Simulation summary

ωB97X-D3(BJ) run on product complex of the gas-phase ligand exchange VOCl3 + Al(N(CH3)2)3 → VO(N(CH3)2)Cl2 + Al(N(CH3)2)2Cl, calculated as a singlet finished: r_Al–Cl (bond formed during the reaction) = 2.13 Å, Mayer bond index of the Al-Cl bond that the reaction creates = 1.16
ωB97X-D3(BJ) run on entrance-channel complex of the gas-phase RhCl(PF3)2 + Al(C2H5)3 → Rh(C2H5)(PF3)2 + Al(C2H5)2Cl exchange reaction, calculated as a singlet finished: r_Al–Cl (bond formed during the reaction) = 3.59 Å, Mayer bond index of the Al-Cl bond that the reaction creates = 0.00
ωB97X-D3(BJ) run on Mo(CH3)2Cl3···Al(CH3)2Cl product complex formed by gas-phase ligand exchange between Mo(CH3)Cl4 and Al(CH3)3, doublet spin state finished: r_Al–Cl (bond formed during the reaction) = 2.26 Å, Mayer bond index of the Al-Cl bond that the reaction creates = 0.66
ωB97X-D3(BJ) run on entrance-channel complex of the gas-phase GeH2Cl2 + AlH3 → GeH3Cl + AlH2Cl exchange reaction, calculated as a singlet finished: r_Al–Cl (bond formed during the reaction) = 2.46 Å, Mayer bond index of the Al-Cl bond that the reaction creates = 0.41
ωB97X-D3(BJ) run on entrance-channel complex of the gas-phase Nb(CH3)Cl4 + Al(CH3)3 → Nb(CH3)2Cl3 + Al(CH3)2Cl exchange reaction, calculated as a singlet finished: r_Al–Cl (bond formed during the reaction) = 2.61 Å, Mayer bond index of the Al-Cl bond that the reaction creates = 0.25
ωB97X-D3(BJ) run on the gas-phase ligand exchange AlH(CH3)2 + SiCl(CH3)3 → AlH(CH3)Cl + Si(CH3)4 finished: length of the newly formed Al–Cl bond in the first product = 2.10 Å, Mayer bond order (MBO) of the newly formed Al–Cl bond in the first product = 1.16, Hirshfeld partial charge on the Al atom of the first product = 0.55 e, length of the newly formed Si–C bond in the second product = 1.88 Å, Mayer bond index for the Si-C bond formed in the second product = 1.12, Hirshfeld atomic charge of Si in the second reaction product = 0.39 e
ωB97X-D3(BJ) run on the transition state of the gas-phase protolysis Al(CH3)2Cl + PH3 → Al(CH3)2(PH2) + HCl, singlet path finished: length of the Al-Cl bond being cleaved = 2.50 Å, Al-Cl Mayer bond order (breaking bond) = 0.45, length of the H-P bond being cleaved = 1.89 Å, H-P Mayer bond order (breaking bond) = 0.32, r_Al–P (forming bond) = 2.38 Å, Mayer bond order of the developing aluminum–phosphorus bond = 0.81